[optB88-vdW//rev-vdW-DF2] CCHC(C)O/Ru(10-11) adsorption system (remark: the same calculation in rev-vdW-DF2 missed its lab check): reaction energy to form it from the gases CH4, H2O and H2 = 4.06 eV
[rev-vdW-DF2] CHCHCHCHCHO(ads) → CHCHCHCHCO(ads) + H(ads) on the Rh(111) surface (remark: this method missed its lab check): Ea from the adsorbed reactant = 0.36 eV
[DFT-r2SCAN] Ag atom inserted into amorphous Ta50N32O18, largest-void insertion with ionic relaxation, mean of the per-site values (remark: this method missed its lab check; a learned potential made the glass; other atoms move most in some hops; the glass settled further at some sites; single hops understate the barrier to diffusion): lowest hopping barrier (single jump) = 1.04 eV, saddle-point solution energy of the lowest-barrier hop vs. bulk Ag = 2.97 eV
[DD-PBE0 on HSE06 geometries] quartz (SiO2) in P3_221, trigonal, C incorporated on the Si sublattice, charge -1, spin 1/2, about C1 symmetry, nucleus: Si with 4 O at 1.61 to 1.63 Å, 2.63 Å from the atom with the most spin (remark: this charge is never the stable one; the isotropic part lacks core polarization): ²⁹Si a_iso = -15.3 MHz, A_dip(²⁹Si) (A∥ = A_iso + 2A_dip) = -1.93 MHz
[r2SCAN-D4//ωB97X-D3(BJ)] gas-phase dissociation CF3CH=CHCF3 → CF3CHCH + CF3, parent molecule: (E)-1,1,1,4,4,4-hexafluoro-2-butene (remark: not checked against measurements): bond cleavage energy at 0 K = 4.29 eV
[DFT-PBEsol] Cu in Fm-3m, solute Ag on the (111) surface, unreconstructed, with the A step (close-packed, with a square microfacet), on the vicinal (557) surface with terraces 12.4 Å wide, one Ag per 7.6 Å of step, with Ag in place of a step-edge Cu atom (remark: converged only to about 0.04 eV): work function change relative to the clean surface = 0.00 eV
[HSE06 ΔSCF on r2SCAN+rVV10 geometries] am-InGaZnO4 with a surface OH concentration of 6.9 per nm², Hf atom (bonded to 3 N and 5 C, and to O of the surface) of intact adsorbed HfCp(NMe2)3, surface concentration Γ = 0.86 nm⁻² (remark: not checked against measurements; one small patch, and a learned potential made the glass; the surface is metastable, as it has a lower form; less sure for a transition metal in a compound): Hf 4f7/2 core-level shift relative to Hf bonded to 3 N and 5 C in gas-phase HfCp(NMe2)3 = 0.46 eV
[r2SCAN+rVV10] rutile-type TiO2 with 3 Hf substituted for Ti per 8 formula units, single SQS, zero stress, space group Imm2, ideal rutile axes with a ≤ b (remark: not checked against measurements; the cell is polar, so this may be a frozen ferroelectric's response; undoped rutile TiO2 comes out much too soft; includes local shifts around the defects): ionic contribution to the polarization based on formal charges = 13.6 μC/cm²
[ωB97X-D3(BJ)] gaseous B(SH)2⁺, singlet, cation of: bis(sulfanyl)boron: B(center)–S(ligand) distance = 1.697 angstrom, ∠S–B–S = 177 degrees
[r2SCAN+rVV10] parallel bilayer of MoSe2 with its upper layer shifted 5/12 of the cell's long diagonal from AbA AbA stacking, under a vertical pressure of 2 GPa, sites lettered from the bottom, anions in capitals, AbA BcB is at 1/3 (remark: not checked against measurements): energy (enthalpy) difference with respect to the AbA BcB configuration = 15.27 meV per unit cell, interlayer distance between facing atomic planes = 3.091 angstrom, potential step ΔV (upper minus lower vacuum) = -48.6 mV
[r2SCAN+rVV10] pristine Si(001)(2×1), band of the As-H stretch of AsH2 bonded to Si (the higher in wavenumber of 2 such; one mode per cell) at the reacting site after the step AsH3(g) → AsH2* + H* (at neighbouring atoms of two dimers in one row (bare Si and bare Ge)), 2.4 nm² per periodic cell (remark: the product may have lower forms): harmonic frequency ω = 2154 1/cm, Morse-estimated fundamental ν01 = 2074 1/cm, harmonic frequency ω of the deuterated analog (D for H) = 1533 1/cm
[r2SCAN + transition-state theory with a kT/h prefactor] Si2N2O on Si(001), Si dangling bond (backed by three Si, a centre of the Pb family) near the interface, 0.8 Å into the Si from interface 1, total charge 0, reaction: Si• + HF → Si-F + H (remark: one path at one site in one model; the released atom ends up bonded, not free; an end point may not be fully relaxed; not checked against measurements): base-10 logarithm of the reverse rate constant (s⁻¹) including zero-point energy at 125 °C = -9.1, base-10 logarithm of the reverse rate constant (s⁻¹) including zero-point energy at 400 °C = 0.1
[HSE06 on r2SCAN geometries] In-Zn-O in the amorphous phase (In:Zn at. ratio 2:1), O vacancy holding one H (charge 0; as H on metal; the missing O was bonded to 3 In; nearest metals In at 2.0 Å, In at 2.0 Å, In at 2.7 Å, In at 3.4 Å and In at 3.5 Å) (remark: not checked against measurements; a learned potential made the glass; it may ionize in a larger cell; this form is never the stable one in HSE06): square root of the second central moment of the full EPR spectrum due to In, Ga and H hyperfine interactions = 278.6 mT, overall ESR hyperfine broadening from In, Ga and H nuclei (standard deviation σ, single dominant nucleus excluded) = 77.8 mT, fractional spin participation ratio in a supercell of approximately 170 atoms = 0.046
[harmonic transition-state theory on optB88-vdW//rev-vdW-DF2] reaction ScI* → Sc* + I* on Al/Sc-terminated Al3Sc(111) precovered with 13.8 Al per nm², slab cell with a surface area of 1.16 nm² (remark: the same calculation in rev-vdW-DF2 missed its lab check on clean surfaces' barriers; the saddle has no imaginary mode on a rigid slab): decadic logarithm of the forward rate coefficient in s⁻¹ at 200 °C = 0.2, decadic logarithm of the forward rate coefficient in s⁻¹ at 300 °C = 2.3, decadic logarithm of the forward rate coefficient in s⁻¹ at 400 °C = 3.8, log10 of the reverse rate coefficient in s⁻¹ per surface site at 300 °C, for unit coverages of the reacting species = 11.9
[binary-encounter-Bethe (BEB) theory on Hartree-Fock orbitals with an ωB97M-V threshold] gaseous CoCp, name: (cyclopentadienyl)cobalt (remark: not checked against measurements; Hartree-Fock's electronic state may differ from DFT's): total electron impact ionisation cross-section at 8 eV = 0.205 Å², total electron impact ionisation cross-section at 10 eV = 0.950 Å², total electron impact ionisation cross-section at 12 eV = 1.74 Å², total electron impact ionisation cross-section at 15 eV = 3.07 Å², total electron impact ionisation cross-section at 20 eV = 5.74 Å², total electron impact ionisation cross-section at 30 eV = 9.81 Å²
[RPBE] Ni4 cluster on Co(0001), most stable flat-lying geometry: minimum Ni–Ni distance within the cluster = 2.45 angstrom, nearest-neighbor distance to a surface Co atom = 2.36 angstrom, qB(cluster) = -0.19 e, net Hirshfeld spin moment of the cluster = 3.6 μB, adhesion energy relative to the free cluster frozen in its supported geometry (positive = bound) = 7.70 eV